DFT results

Crystal & Symmetry & System & Method & Remark & Result \\
\hline
Ti4B2N & P2_1 & - & r2SCAN & - & volume 11.3 Å³/atom \\
V2Ba2Se5 & P-1 & - & r2SCAN & - & density 5.15 g/cm³; energy above competing phases 71 meV/atom; cohesive energy 4.44 eV/atom; states at Fermi level 0.22 per eV per atom \\
Al2ZnSrS5 & I4/mcm & - & r2SCAN & - & volume 20.2 Å³/atom \\
Cu5Si3 & Cmcm & - & r2SCAN & - & volume 12.7 Å³/atom \\
MoZr3N5 & P6_3/mcm & - & r2SCAN & - & formation energy -1.29 eV/atom \\
Sn2RhCr & P-3m1 & - & r2SCAN & - & formation energy -0.26 eV/atom \\
TcMn2B & Cmcm & - & r2SCAN & - & shear modulus 124 GPa; Young's modulus 304 GPa \\
AlWNi2 & P-1 & - & r2SCAN & the magnetic order is undecided & net magnetic moment 0.02 μB/atom \\
CdHgPt2 & P4/mmm & - & r2SCAN & - & formation energy -0.22 eV/atom \\
Au5Ru3 & Pmmn & - & r2SCAN & - & density 16.68 g/cm³; energy above competing phases 33 meV/atom; cohesive energy 4.47 eV/atom; states at Fermi level 0.51 per eV per atom \\
VZrGe2 & Cmcm & - & r2SCAN & - & formation energy -0.58 eV/atom \\
TaZrScN4 & P4_122 & no spin & r2SCAN & - & volume 12.7 Å³/atom \\
MoP2S2 & P-3m1 & - & HSE06 & - & computed band gap 1.15 eV \\
Zn2O & P6_3mc & - & r2SCAN & - & net magnetic moment 0.00 μB/atom \\
WSeF2 & P3 & - & r²SCAN+U+rVV10 & the magnetic order is undecided & net magnetic moment 0.08 μB/atom \\
RuFeMn2O6 & Ibca & - & r²SCAN+U & - & density 5.56 g/cm³; energy above competing phases 50 meV/atom; states at Fermi level 0.20 per eV per atom \\
(310) CdTb2Ge2 surface & P4/mbm & - & r2SCAN & - & work function 3.68 eV \\
HfO4C & P2_1/c & - & r²SCAN+rVV10 & - & formation energy -2.55 eV/atom \\
TiSn3Sb5 & P-43n & - & PBEsol & - & net magnetic moment 0.00 μB/atom \\
W2Nb2Cr5O18 & P4_2nm & - & r²SCAN+U & - & formation energy -2.48 eV/atom \\
MgAl2Se4 & Fd-3m & - & AFQMC on cohesion (with the RPA's size correction) & - & cohesive energy by AFQMC 3.92 eV per atom; share of the cohesive energy that comes from correlation 38 % \\
BiTlNi3S2 & R-3m & - & r2SCAN & - & formation energy -0.32 eV/atom \\
Ba2Co3O8 & I-42m & - & HSE06 & - & largest atomic moment 2.88 μB; magnetisation 0.25 T; lead of parallel spins over the best other order -187 meV per magnetic atom \\
Nb2LaO6 & C2/m & - & r2SCAN & - & bulk modulus 134 GPa \\
SnMnS2 & Pmn2_1 & - & r²SCAN+rVV10 & - & largest atomic moment 4.10 μB; magnetisation 0.00 T; lead of parallel spins over the best other order -126 meV per magnetic atom \\
Hf3O4 & P-6m2 & - & r2SCAN & the magnetic order is undecided & net magnetic moment 0.25 μB/atom \\
RhCo & P6_3/mmc & - & r2SCAN & - & formation energy 0.03 eV/atom \\
Ga2SeO5 & Immm & - & r²SCAN+rVV10 & - & formation energy -1.34 eV/atom \\
Mn3CuF8 & C2/m & - & r²SCAN+U & - & bulk modulus 62 GPa \\
La2NiN2 & I4/mmm & (211) surface, no spin & r2SCAN & - & surface energy 1.08 J/m2 \\
Al3Re5Hf2 & R-3m & - & r2SCAN & - & formation energy -0.11 eV/atom \\
RuFe5La4 & C2/m & - & r2SCAN & - & largest atomic moment 2.74 μB; magnetisation 0.00 T; size of the spin polarisation at Fermi level 0.00 %; lead of parallel spins over the best other order -61 meV per magnetic atom \\